First-principles data

Calculations on the etch step (*O)SiF3 + *Si-F → *O-*Si + SiF4(g) (SiF4 leaving, with a neighbour's F; once the site has reacted with 1 HF) on α-quartz SiO<sub>2</sub>(0001) slab terminated with 9.7 fluorine atoms per nm² (simulation box with 1.44 nm² in-plane area) with r²SCAN+rVV10 (remark: this method missed its lab check on barriers) yield an E<sub>act</sub> of 3.00 eV and an energy barrier for the back reaction from the adsorbed product complex of 0.63 eV.